Simulation summary

Calculations on In$_{2}$MoNaF$_{6}$ in I4/mmm, no. 139 with HSE yield an a-axis lattice constant of 6.144 Å, a unit-cell edge length c of 8.700 Å, a density of 4.678 g/cc and a mean NN distance of 2.283 Å.
With GGA-PBEsol, we obtain for Ir5CoAl4 in P4/mmm (at 20 GPa) an a-axis lattice constant of 2.906 Å, a unit-cell edge length c of 14.63 Å, a density of 15.16 g/cc, a mean NN distance of 2.506 Å, a shortest Al–neighbor distance in the first coordination shell of 2.489 Å and a maximum distance from Al to its first-shell neighbors of 2.965 Å.
Calculations on Al$_{4}$NiCoRu$_{2}$ in P4mm, no. 99 with r²SCAN yield an a-axis lattice constant of 2.942 Å, a unit-cell edge length c of 11.52 Å, a density of 7.125 g/cc and a mean NN distance of 2.512 Å.
Calculations on Co$_{2}$Ir$_{2}$Ru$_{3}$ in R$\bar{3}$m, no. 166 with r²SCAN yield an a-axis lattice constant of 2.663 Å, a unit-cell edge length c of 44.93 Å, a density of 14.54 g/cc and a mean NN distance of 2.604 Å.
With rev-vdW-DF2, we obtain for NiCoCl$_{6}$ in P$\bar{3}$1m, no. 162 (under uniaxial strain of +1% in the [0001] direction) an a-axis lattice constant of 5.877 Å, a unit-cell edge length c of 5.695 Å, a density of 3.220 g/cc, a mean NN distance of 2.247 Å, a shortest Co–neighbor distance in the first coordination shell of 2.240 Å and a maximum distance from Co to its first-shell neighbors of 2.240 Å.
With r²SCAN, we obtain for Hg$_{2}$Cd$_{2}$STe$_{3}$ in R3m, no. 160 an a-axis lattice constant of 4.542 Å, a unit-cell edge length c of 44.30 Å, a density of 6.551 g/cc and a mean NN distance of 2.733 Å.
With HSE, we obtain for Sc2GaF9 in P-3m1 (-3.6% uniaxial strain along [0001]) an a-axis lattice constant of 5.670 Å, a unit-cell edge length c of 6.611 Å, a density of 2.982 g/cc, a mean NN distance of 1.940 Å, a shortest Sc–neighbor distance in the first coordination shell of 2.006 Å and a maximum distance from Sc to its first-shell neighbors of 2.022 Å.
Calculations on Mo$_{6}$Nb in R$\bar{3}$m, no. 166 (biaxial ε$_{∥}$ = +1.2%, (0001) plane) with r²SCAN yield an a-axis lattice constant of 4.541 Å, a unit-cell edge length c of 19.01 Å, a density of 9.812 g/cc, a mean NN distance of 2.692 Å, a shortest Nb–neighbor distance in the first coordination shell of 2.739 Å and a maximum distance from Nb to its first-shell neighbors of 2.781 Å.